DFT results

* Ta2Cu3O8 in P-1: AM05 (remark: not the ground state) average DOS within approximately ±0.4 eV of the Fermi level 0.410 states/eV per atom, spin polarisation near the Fermi level -16.21 %, maximum spin magnetic moment on a single atom 0.503 Bohr magnetons
* Zr6CI12 in R-3, Br substituting for I (3-fold site), 1 in 24: revPBE0 (remark: doubtful) computed largest gap near EF 1.410 eV, computed energy gap between occupied and unoccupied states 1.410 eV
* Al2SrTe4 in P4/nbm, (100) slab, 12.3-Å-thick slab: PET-OMat-S (machine-learned potential) specific surface energy 0.13 J m⁻²
* gadolinium ditelluride in P4/nmm, (100) slab, 6.6-Å-thick slab: hybrid DFT (HSE06) magnetization M 2.39 μ_B/atom
* V5RuGe2 in P-4m2, Cu substituting for Ru, 1 in 4: HISS average DOS within approximately ±0.4 eV of the Fermi level 0.409 states/eV per atom
* Pb2NaKBr6 in R3, Sb_Pb (site 1 of 2), 1 out of 6: DFT-PBEsol (remark: doubtful: the moment doesn't fit the electron count, so bands are partly filled on this k-mesh) total spin magnetic moment of the cell 0.778 Bohr magnetons, maximum spin magnetic moment on a single atom 0.274 Bohr magnetons
* Ag2P2O7 in C2/m, V_O× (site 3 of 3), supercell size: 33 atoms: BLYP average DOS within approximately ±0.4 eV of the Fermi level 0.320 states/eV per atom
* Pd2Ca4N in I4/mmm, (100) slab, 7.0-Å-thick slab: hybrid DFT (HSE06) work function Φ 2.74 eV
* Ir5ZnAl4 in P4/mmm, Si substituting for Al (8-fold site), 1 in 16: DFT (r2SCAN) substitution energy E_sub 1.39 eV
* Ga2TaTi3C2 in P3m1, (11-20) slab, 4.6-Å-thick slab: DFT (r2SCAN) specific surface energy 2.58 J m⁻²
* Bi2OSF2 in Pmc21, (110) slab, 3.4-Å-thick slab: DFT-PBEsol specific surface energy 0.34 J m⁻²
* sodium nickelate in P21/c, (010) slab, 6.0-Å-thick slab: hybrid DFT (HSE06) maximum spin magnetic moment on a single atom 1.604 Bohr magnetons
* GaTi3C in P4/mbm: PET-OMAD-S (machine-learned potential) (remark: doubtful) Voigt–Reuss–Hill shear modulus 80.66 GPa, Young's modulus (Voigt–Reuss–Hill average) 204.7 GPa, C11 250.1 GPa, C12 125.5 GPa, C13 68.14 GPa, C33 306.4 GPa
* AgSrBa2 in Pnma, (100) slab, 8.5-Å-thick slab: DFT (r2SCAN) work function Φ 2.21 eV
* MoHf3C3N in Amm2: TPSS computed band gap Eg 0.00 eV
* CdPb4S5 in Immm: DFT-PBEsol bulk elastic modulus 62 GPa